non-crystalline Zn$_{0.67}$Ga$_{0.26}$Sn$_{0.07}$O$_{1.2}$ by r²SCAN with HSE06's shift (remark: a learned potential made the glass) → index of refraction (n) for 633 nm light 1.993